Calculations on a sheet of MoTe2 (+1.2% biaxial strain in its plane) with PET-OMat-S (machine-learned potential) yield a strain energy per atom of 3.354 meV/atom and an average in-plane stress (tensile positive) of 1.197 N/m.